First-principles data

Formula  Symmetry  Case  Functional  Remark  ²⁷Al quadrupolar coupling constant [MHz]  Integrated spin magnetization in the atom's Voronoi volume [electrons]
θ-Al2O3  C2/m  Mg_{Al} center, charge 0, spin 1/2, on the Al site with 6 O at a mean 1.93 Å, about C1 symmetry, nucleus: Al with 6 O at 1.87 to 1.96 Å, 1.96 Å from the atom with the most spin  DD-PBE0 on HSE06 geometries  HSE06, which gave the structure, may spread the hole too far  4.97  -0.006
wurtzite AlN  P63mc  Y on Al's site next to interstitial N, charge +2, spin 1/2, about C1 symmetry, nucleus: Al with 4 N at 1.83 to 2.00 Å, 2.49 Å from the atom with the most spin  PBEsol on HSE06 geometries  -  21.3  0.020